Within hybrid DFT (HSE06), AgRhPt$_2$Al$_4$ in No. 99 is found to have a calculated bandgap energy of 0.0 eV.

Within DFT (PBEsol), CdZn$_2$S$_2$Te in No. 44 is found to have a ΔH$_f$ of -0.6 eV/atom.